formula & case & functional & remark & result \\
\hline
antiparallel bilayer PtS$_{2}$ with AbC AcB stacking & notation starts at the bottom, capitals mark anions, charge added by symmetric dual gating, carriers thermalized at 300 K, structure kept fixed & r2SCAN+rVV10 & not checked against measurements; rough if the carriers fill a light pocket & Fermi level minus the valence band maximum with 3×10¹³ holes per cm² 25 meV; Fermi level minus the valence band maximum with 1×10¹³ holes per cm² 58 meV; Fermi level minus the valence band maximum with 0.3×10¹³ holes per cm² 90 meV; Fermi level minus the conduction band minimum with 0.3×10¹³ electrons per cm² -66 meV; Fermi level minus the conduction band minimum with 1×10¹³ electrons per cm² -32 meV; Fermi level minus the conduction band minimum with 3×10¹³ electrons per cm² 5 meV \\
a parallel bilayer of MoSe2 on WSe2 in AbA CaC stacking & sites lettered from the bottom, anions in capitals, strained to a common lattice, doped by two symmetric gates, carriers at 300 K, atoms held fixed & rev-vdW-DF2 with spin-orbit coupling & not checked against measurements; rough if the carriers fill a light pocket & Fermi level minus the valence band maximum with 3×10¹³ holes per cm² -105 meV; Fermi level minus the valence band maximum with 1×10¹³ holes per cm² -51 meV; Fermi level minus the valence band maximum with 0.3×10¹³ holes per cm² -1 meV; Fermi level minus the conduction band minimum with 0.3×10¹³ electrons per cm² -54 meV; Fermi level minus the conduction band minimum with 1×10¹³ electrons per cm² -19 meV; Fermi level minus the conduction band minimum with 3×10¹³ electrons per cm² 20 meV \\
a 4-layer stack of MoS2 in AbA BcB AbA BcB stacking & sites lettered from the bottom, anions in capitals, doped by two symmetric gates, carriers at 300 K, atoms held fixed & rev-vdW-DF2 & not checked against measurements; rough if the carriers fill a light pocket & Fermi level minus the valence band maximum with 3×10¹³ holes per cm² -83 meV; Fermi level minus the valence band maximum with 1×10¹³ holes per cm² -19 meV; Fermi level minus the valence band maximum with 0.3×10¹³ holes per cm² 23 meV; Fermi level minus the conduction band minimum with 0.3×10¹³ electrons per cm² -75 meV; Fermi level minus the conduction band minimum with 1×10¹³ electrons per cm² -42 meV; Fermi level minus the conduction band minimum with 3×10¹³ electrons per cm² -11 meV \\
MoSSe/MoSSe bilayer (AbA BcB, bottom layer S-Mo-Se, top layer Se-Mo-S, both read upward) & notation starts at the bottom, capitals mark anions, charge added by symmetric dual gating, carriers thermalized at 300 K, structure kept fixed & r2SCAN+rVV10 & not checked against measurements; rough if the carriers fill a light pocket & Fermi level minus the valence band maximum with 3×10¹³ holes per cm² -47 meV; Fermi level minus the valence band maximum with 1×10¹³ holes per cm² 3 meV; Fermi level minus the valence band maximum with 0.3×10¹³ holes per cm² 40 meV; Fermi level minus the conduction band minimum with 0.3×10¹³ electrons per cm² -79 meV; Fermi level minus the conduction band minimum with 1×10¹³ electrons per cm² -46 meV; Fermi level minus the conduction band minimum with 3×10¹³ electrons per cm² -13 meV \\
antiparallel bilayer ZrSe$_{2}$ with AbC AcB stacking & notation starts at the bottom, capitals mark anions, charge added by symmetric dual gating, carriers thermalized at 300 K, structure kept fixed & r2SCAN+rVV10 & not checked against measurements; rough if the carriers fill a light pocket & Fermi level minus the valence band maximum with 3×10¹³ holes per cm² -110 meV; Fermi level minus the valence band maximum with 1×10¹³ holes per cm² -39 meV; Fermi level minus the valence band maximum with 0.3×10¹³ holes per cm² 13 meV; Fermi level minus the conduction band minimum with 0.3×10¹³ electrons per cm² -56 meV; Fermi level minus the conduction band minimum with 1×10¹³ electrons per cm² -26 meV; Fermi level minus the conduction band minimum with 3×10¹³ electrons per cm² 6 meV \\
few-layer WS$_{2}$ (N = 3) in the AbA CaC AbA configuration & notation starts at the bottom, capitals mark anions, charge added by symmetric dual gating, carriers thermalized at 300 K, structure kept fixed & rev-vdW-DF2 & not checked against measurements; rough if the carriers fill a light pocket & Fermi level minus the valence band maximum with 3×10¹³ holes per cm² -91 meV; Fermi level minus the valence band maximum with 1×10¹³ holes per cm² -20 meV; Fermi level minus the valence band maximum with 0.3×10¹³ holes per cm² 22 meV; Fermi level minus the conduction band minimum with 0.3×10¹³ electrons per cm² -78 meV; Fermi level minus the conduction band minimum with 1×10¹³ electrons per cm² -45 meV; Fermi level minus the conduction band minimum with 3×10¹³ electrons per cm² -11 meV \\
an antiparallel bilayer of WS2 on MoS2 in AbA CbC stacking & sites lettered from the bottom, anions in capitals, strained to a common lattice, doped by two symmetric gates, carriers at 300 K, atoms held fixed & rev-vdW-DF2 & not checked against measurements; rough if the carriers fill a light pocket & Fermi level minus the valence band maximum with 3×10¹³ holes per cm² -60 meV; Fermi level minus the valence band maximum with 1×10¹³ holes per cm² -4 meV; Fermi level minus the valence band maximum with 0.3×10¹³ holes per cm² 35 meV; Fermi level minus the conduction band minimum with 0.3×10¹³ electrons per cm² -33 meV; Fermi level minus the conduction band minimum with 1×10¹³ electrons per cm² 0 meV; Fermi level minus the conduction band minimum with 3×10¹³ electrons per cm² 18 meV \\
R-type BN homobilayer with Ab Bc stacking & notation starts at the bottom, capitals mark anions, charge added by symmetric dual gating, carriers thermalized at 300 K, structure kept fixed & DFT (LDA) & not checked against measurements; rough if the carriers fill a light pocket & Fermi level minus the valence band maximum with 3×10¹³ holes per cm² 2 meV; Fermi level minus the valence band maximum with 1×10¹³ holes per cm² 28 meV; Fermi level minus the valence band maximum with 0.3×10¹³ holes per cm² 56 meV \\
antiparallel bilayer PtSe$_{2}$ with AbC AcB stacking & notation starts at the bottom, capitals mark anions, charge added by symmetric dual gating, carriers thermalized at 300 K, structure kept fixed & rev-vdW-DF2 with spin-orbit coupling & not checked against measurements; rough if the carriers fill a light pocket & Fermi level minus the valence band maximum with 3×10¹³ holes per cm² -27 meV; Fermi level minus the valence band maximum with 1×10¹³ holes per cm² 13 meV; Fermi level minus the valence band maximum with 0.3×10¹³ holes per cm² 49 meV; Fermi level minus the conduction band minimum with 0.3×10¹³ electrons per cm² -43 meV; Fermi level minus the conduction band minimum with 1×10¹³ electrons per cm² -5 meV; Fermi level minus the conduction band minimum with 3×10¹³ electrons per cm² 41 meV \\
a 3-layer stack of MoSe2 in AbA BcB AbA stacking & sites lettered from the bottom, anions in capitals, doped by two symmetric gates, carriers at 300 K, atoms held fixed & DFT (LDA) & not checked against measurements; rough if the carriers fill a light pocket & Fermi level minus the valence band maximum with 3×10¹³ holes per cm² -68 meV; Fermi level minus the valence band maximum with 1×10¹³ holes per cm² -9 meV; Fermi level minus the valence band maximum with 0.3×10¹³ holes per cm² 31 meV; Fermi level minus the conduction band minimum with 0.3×10¹³ electrons per cm² -68 meV; Fermi level minus the conduction band minimum with 1×10¹³ electrons per cm² -34 meV; Fermi level minus the conduction band minimum with 3×10¹³ electrons per cm² 1 meV \\
antiparallel bilayer HfSe$_{2}$ with AbC AcB stacking & notation starts at the bottom, capitals mark anions, charge added by symmetric dual gating, carriers thermalized at 300 K, structure kept fixed & rev-vdW-DF2 with spin-orbit coupling & not checked against measurements; rough if the carriers fill a light pocket & Fermi level minus the valence band maximum with 3×10¹³ holes per cm² -217 meV; Fermi level minus the valence band maximum with 1×10¹³ holes per cm² -114 meV; Fermi level minus the valence band maximum with 0.3×10¹³ holes per cm² -40 meV; Fermi level minus the conduction band minimum with 0.3×10¹³ electrons per cm² -56 meV; Fermi level minus the conduction band minimum with 1×10¹³ electrons per cm² -25 meV; Fermi level minus the conduction band minimum with 3×10¹³ electrons per cm² 9 meV \\
3L InSe (AbbA BccB CaaC) & notation starts at the bottom, capitals mark anions, charge added by symmetric dual gating, carriers thermalized at 300 K, structure kept fixed & r2SCAN+rVV10 & not checked against measurements; rough if the carriers fill a light pocket & Fermi level minus the valence band maximum with 3×10¹³ holes per cm² 11 meV; Fermi level minus the valence band maximum with 1×10¹³ holes per cm² 47 meV; Fermi level minus the valence band maximum with 0.3×10¹³ holes per cm² 81 meV; Fermi level minus the conduction band minimum with 0.3×10¹³ electrons per cm² 53 meV; Fermi level minus the conduction band minimum with 1×10¹³ electrons per cm² 128 meV; Fermi level minus the conduction band minimum with 3×10¹³ electrons per cm² 365 meV \\
a 4-layer stack of WSe2 in AbA BcB AbA BcB stacking & sites lettered from the bottom, anions in capitals, doped by two symmetric gates, carriers at 300 K, atoms held fixed & rev-vdW-DF2 & not checked against measurements; rough if the carriers fill a light pocket & Fermi level minus the valence band maximum with 3×10¹³ holes per cm² -59 meV; Fermi level minus the valence band maximum with 1×10¹³ holes per cm² -12 meV; Fermi level minus the valence band maximum with 0.3×10¹³ holes per cm² 28 meV; Fermi level minus the conduction band minimum with 0.3×10¹³ electrons per cm² -66 meV; Fermi level minus the conduction band minimum with 1×10¹³ electrons per cm² -32 meV; Fermi level minus the conduction band minimum with 3×10¹³ electrons per cm² 3 meV \\
parallel bilayer GaSe with AbbA BccB stacking & notation starts at the bottom, capitals mark anions, charge added by symmetric dual gating, carriers thermalized at 300 K, structure kept fixed & rev-vdW-DF2 & not checked against measurements; rough if the carriers fill a light pocket & Fermi level minus the valence band maximum with 3×10¹³ holes per cm² 20 meV; Fermi level minus the valence band maximum with 1×10¹³ holes per cm² 54 meV; Fermi level minus the valence band maximum with 0.3×10¹³ holes per cm² 88 meV; Fermi level minus the conduction band minimum with 0.3×10¹³ electrons per cm² 68 meV; Fermi level minus the conduction band minimum with 1×10¹³ electrons per cm² 158 meV; Fermi level minus the conduction band minimum with 3×10¹³ electrons per cm² 303 meV \\